Compound	Space group	Theory	Isotropic aggregate VS [km s⁻¹]	Debye temperature derived from elastic moduli [K]
Sr₂MgZr₃N₆	C2/m, no. 12	PBEsol	4.371	605.1
RaBe2AsP	Cmcm	PET-MAD-S 1.6 (machine-learned potential)	2.531	306.7
Ti4Pt4SiGe3	P-43m	PET-OMAD-S (machine-learned potential)	2.493	323.0
Ba₂Mg₂Al₅Ga	C222, no. 21	MACE-MPA-0 (machine-learned potential)	2.679	301.9
ScAgSe₂	P2/m, no. 10	PBEsol	1.925	226.8
SnGe₂SiO₈	C2/m, no. 12	r2SCAN	4.910	764.9
Mn₂FeNi	Pmm2, no. 25	LDA	4.074	630.7
BaSrC4	P-1	PET-OMat-S (machine-learned potential)	1.753	211.3
Ge₂Sn₂TeSSe₂	Cm, no. 8	PBEsol	1.564	178.5
AgMgZnGaS₄	I4̄, no. 82	SevenNet-0 (machine-learned potential)	2.334	279.0
K2In2SiGe3O12	P1	PBEsol	3.156	443.7
MoCuAl2	P4/mmm	HSE06	3.941	539.8